Calculated properties

Task: estimate the r2SCAN+rVV10 result for a surface O atom (bonded to Ti, and to Ti of the adsorbate; level with the adsorbate-free surface's top heavy atom; one of 2 alike) beside the adsorbed product of the step O-H* + O-TiI3* → (O)2TiI2* + HI (earlier: TiI4 binds at O-H and loses I as HI) on OH-terminated anatase TiO2(001) (4.7 terminal OH nm⁻²) (coverage 0.78 per nm²) (remark: the real surface's full reconstruction is left out; the product may have lower forms).
Answer: length of the O–Ti bond 1.83 Å and O–Ti bond length to the adsorbate 1.76 Å

Task: estimate the HSE06-D3(BJ)//r2SCAN+rVV10 with a CCSD(T) cluster correction result for the etch step (*Ge)GeH3 → *GeH + GeH2(g) (GeH2 leaving; once the site has reacted with 2 H2) on (2×1) Si0.5Ge0.5(100) with one hydrogen atom chemisorbed on each atom of the surface dimers (1.22 nm² cell) (remark: r2SCAN+rVV10 missed its lab check on desorption; may include the relief of strain in an etched pit; one random arrangement of the alloy).
Answer: reaction energy to separated products 2.12 eV

Q: What does B3LYP-D4/C-PCM give for the intermediate in the aqueous oxidation of the Si-P bond of SiH2(OH)-PH2 (a cluster model of phosphorus-doped silicon) by H2O2 with HCl (3 further explicit waters, etchant at 1 mol/L, its parts already together, multistep oxidation; at this point: adduct)?
A: The Si–P_LG distance (LG: leaving group) is 2.268 Å.

Q: What does DD-PBE0 on HSE06 geometries give for Zr on In's site next to interstitial F in bixbyite In2O3 [Ia-3] (charge +1, spin 1/2, on the In site with 6 O at a mean 2.19 Å, about C1 symmetry, nucleus: In with 6 O at 2.11 to 2.22 Å, 4.67 Å from the atom with the most spin) (remark: a lower, rearranged state exists; the isotropic part lacks core polarization)?
A: The isotropic hyperfine coupling constant a_iso for ¹¹⁵In is -18.2 MHz and the anisotropic ¹¹⁵In hyperfine interaction constant b (A∥ = a + 2b) is 1.07 MHz.

Task: estimate the DFT-r2SCAN result for a regular Ge-Ge bond near the nitrided GeO2/Ge(001) interface (0.1 Å into the amorphous GeO2 from interface 2, at a site bonded to 3 Ge + 1 O) (remark: one site in one model; one charge is only metastable; not converged with the cell's size; the same calculation in HSE06 missed its lab check).
Answer: (0/-1) charge transition level above the Ge VBM 1.60 eV and (-1/-2) charge transition level above the Ge VBM 0.32 eV

Task: estimate the DFT-HSE06 result for Ga on Zn's site next to a vacancy of In in InGaZnO4 [P2/m] (with its cations ordered, on the In site with 6 O neighbours at a mean 2.19 Å, net spin 1 μB at charge +1 and 2 μB at charge 0, in a metastable form at charge +1) (remark: may be a broken-symmetry spin state; one charge is never the lowest (negative U); the same atoms are lower as another defect; the carrier changes its orbital on the way; such barriers missed their lab check, and real ones can be far lower).
Answer: classical activation energy for hole capture at charge 0, from the CC diagram 0.10 eV

Q: What does PBEsol on r2SCAN geometries give for Re on Al's site in NbAl3 [I4/mmm] (the lowest of the inequivalent sites, rich limits set by the pure elements or spontaneous vacancies, ignoring other compounds) (remark: not checked against measurements)?
A: The heat of solution of bulk rhenium at the Nb-rich limit is 1.56 eV and the heat of solution of bulk rhenium at the Al-rich limit is 2.13 eV.

Task: estimate the DFT-r2SCAN result for an O atom (bonded to 2 In and 1 Ga at 1.82 to 2.15 Å) in a-In–Ga–Zn–O with cation ratio In:Ga:Zn = 3:2:1 (defect-free, quenched sample 5) (remark: such values missed their lab check; a learned potential made the glass).
Answer: ¹⁷O C_Q 3.67 MHz and EFG asymmetry parameter η 0.30